DFT results

Within B2GP-PLYP-D3(BJ)//ωB97X-D3(BJ), the gas-phase dissociative ionization e⁻ + Hdmae → CH2NMe2⁺ + CH2OH + 2 e⁻ (parent molecule: 2-dimethylaminoethanol) (remark: this method's mean absolute error is over its lab check's limit) is found to have a thermochemical threshold at 0 K of 8.73 eV.

Within ωB97M-V//ωB97X-D3(BJ), the gas-phase DEA pathway from GeCl₃(OSiH₃) to the fragment anion SiH₃O⁻ and its neutral counterpart GeCl₃ (remark: not checked against measurements) is found to have a thermochemical threshold at 0 K of 1.11 eV.

Within r2SCAN-D4//ωB97X-D3(BJ), the gas-phase dissociative electron attachment e⁻ + SnCl3(NMe2) → SnCl3 + NMe2⁻ (remark: not checked against measurements) is found to have a thermochemical threshold at 0 K of 1.77 eV.

Within B2GP-PLYP-D3(BJ)//ωB97X-D3(BJ), the gas-phase dissociative electron attachment e⁻ + HfCl3(OAc) → HfCl2(OAc) + Cl⁻ (remark: not checked against measurements) is found to have a thermochemical threshold at 0 K of 1.75 eV.

Within CCSD(T)//ωB97X-D3(BJ), electron-impact ion-pair formation from gas-phase WO₂I giving WO₂⁺ and I⁻ (remark: not checked against measurements; some of this molecule's thresholds have a large triples correction) is found to have a thermochemical threshold at 0 K of 9.10 eV.

Within r2SCAN-D4//ωB97X-D3(BJ), the gas-phase dissociative ionization e⁻ + TeH(vinyl) → Te(vinyl) + H⁺ + 2 e⁻ (remark: not checked against measurements) is found to have a thermochemical threshold at 0 K of 16.20 eV.

Within r2SCAN-D4//ωB97X-D3(BJ), the gas-phase DEA pathway of InF(NH₂) with InF⁻ as the ionic fragment and NH₂ as the neutral fragment (remark: not checked against measurements) is found to have a thermochemical threshold at 0 K of 0.54 eV.

the gas-phase dissociative electron attachment e⁻ + MoCl(NMe2) → Mo(NMe2) + Cl⁻ was studied in ωB97M-V//ωB97X-D3(BJ) (remark: not checked against measurements), where its thermochemical threshold at 0 K equals 1.00 eV.

electron-impact ion-pair formation from gas-phase Te(SH) giving Te⁺ + SH⁻ was studied in ωB97M-V//ωB97X-D3(BJ) (remark: not checked against measurements), where its thermochemical threshold at 0 K equals 8.99 eV.

the gas-phase dissociative electron attachment e⁻ + IrBr(CO)2 → Ir(CO)2 + Br⁻ was studied in r2SCAN-D4//ωB97X-D3(BJ) (remark: not checked against measurements), where its thermochemical threshold at 0 K equals 0.34 eV.

Within CCSD(T)//ωB97X-D3(BJ), the gas-phase dissociative ionization e⁻ + BF3(NHMe2) → BF2(NHMe2)⁺ + F + 2 e⁻ (remark: not checked against measurements) is found to have a thermochemical threshold at 0 K of 12.33 eV.

Within B2GP-PLYP-D3(BJ)//ωB97X-D3(BJ), dissociative electron ionisation of an isolated SeO₃ molecule giving neutral SeO₂, O⁺ and 2 outgoing electrons (remark: not checked against measurements) is found to have a thermochemical threshold at 0 K of 15.57 eV.

Within CCSD(T)//ωB97X-D3(BJ), the gas-phase ion-pair formation e⁻ + SnH2(thf) → SnH2⁻ + THF⁺ + e⁻ (thf: tetrahydrofuran) (remark: not checked against measurements) is found to have a thermochemical threshold at 0 K of 8.97 eV.

Within r2SCAN-D4//ωB97X-D3(BJ), the gas-phase dissociative ionization e⁻ + W(CO)4(SMe2) → W(CO)3(SMe2) + CO⁺ + 2 e⁻ (remark: not checked against measurements) is found to have a thermochemical threshold at 0 K of 16.01 eV.

the reaction Co(CO)₄(g) + e⁻ → Co(CO)₃⁻(g) + CO⁺(g) + e⁻ was studied in PBE0-D3(BJ)//ωB97X-D3(BJ) (remark: not checked against measurements; the double hybrid and the other functionals disagree), where its thermochemical threshold at 0 K equals 13.71 eV.

Within B2GP-PLYP-D3(BJ)//ωB97X-D3(BJ), the gas-phase dissociative ionization e⁻ + RhMe2 → RhMe + CH3⁺ + 2 e⁻ (remark: not checked against measurements; a ground state's spin is unsure) is found to have a thermochemical threshold at 0 K of 12.16 eV.

Within ωB97M-V//ωB97X-D3(BJ), the gas-phase ion-pair formation e⁻ + GeH2(NCMe) → GeH2⁻ + MeCN⁺ + e⁻ (NCMe: acetonitrile) (remark: not checked against measurements) is found to have a thermochemical threshold at 0 K of 11.49 eV.

the gas-phase dissociative electron attachment e⁻ + Ni(PMe3) → Ni⁻ + PMe3 was studied in CCSD(T)//ωB97X-D3(BJ) (remark: not checked against measurements; some of this molecule's thresholds have a large triples correction; a ground state's spin is unsure), where its thermochemical threshold at 0 K equals 0.60 eV.

the gas-phase dissociative electron attachment e⁻ + SiH2(NHtBu) → SiH2⁻ + NHtBu was studied in CCSD(T)//ωB97X-D3(BJ) (remark: not checked against measurements), where its thermochemical threshold at 0 K equals 2.14 eV.

Within CCSD(T)//ωB97X-D3(BJ), the gas-phase dissociative electron attachment e⁻ + TeCl(NEtMe) → Te(NEtMe)⁻ + Cl (remark: not checked against measurements) is found to have a thermochemical threshold at 0 K of 1.03 eV.

Within B2GP-PLYP-D3(BJ)//ωB97X-D3(BJ), the gas-phase ion-pair formation e⁻ + Mo(CO)2(PMe3) → Mo(CO)2⁻ + PMe3⁺ + e⁻ (remark: not checked against measurements) is found to have a thermochemical threshold at 0 K of 9.15 eV.

Within r2SCAN-D4//ωB97X-D3(BJ), the gas-phase dissociative electron attachment e⁻ + GaMe(NMe2)2 → GaMe(NMe2)⁻ + NMe2 (remark: not checked against measurements) is found to have a thermochemical threshold at 0 K of 1.73 eV.

the gas-phase ion-pair formation e⁻ + Rh(CO)3 → Rh(CO)2⁻ + CO⁺ + e⁻ was studied in B2GP-PLYP-D3(BJ)//ωB97X-D3(BJ) (remark: not checked against measurements), where its thermochemical threshold at 0 K equals 12.95 eV.

Within B2GP-PLYP-D3(BJ)//ωB97X-D3(BJ), the gas-phase dissociative ionization e⁻ + CoCl2(tmeda) → CoCl(tmeda) + Cl⁺ + 2 e⁻ (tmeda: tetramethylethylenediamine) (remark: not checked against measurements) is found to have a thermochemical threshold at 0 K of 16.88 eV.